Simulation summary

formula, symmetry, system, functional, density [g/cm³], cohesive energy [eV/atom]
monoclinic Cd7MgAg16Si8Te8Se24, "Cm, #8", no spin, r2SCAN+rVV10, 5.56, 3.26